Simulation summary

Formula; Symmetry; Theory; Distance to the next valence band [eV]
KNb₃O₈; Pmmn, #59; r2SCAN; 0.00
C16H14N4; P-1; r²SCAN+rVV10; 0.01
C₃H₄KN₃O₄; C2/m, #12; r²SCAN+rVV10; 0.00
Lu₂ZnO₄; C2/m, #12; r2SCAN; 0.06
Bi3ScTi3O12; Pc; r2SCAN; 0.09
CaP₆N₁₂H₄; Cmce, #64; r2SCAN; 0.00
KNaSmTaO₅; P4/nmm, #129; r2SCAN; 0.39
HgGa₄As₄S; R3m, #160; r2SCAN; 0.00
C6H12N2O6P2Zn2; P21/c; r²SCAN+rVV10; 0.00
C₁₆H₂₀N₄O₄; P1̄, #2; r²SCAN+rVV10; 0.05
C₅H₈N₁₀; P2₁, #4; r²SCAN+rVV10; 0.00
K₂SrGeO₄; I4̄, #82; r2SCAN; 0.00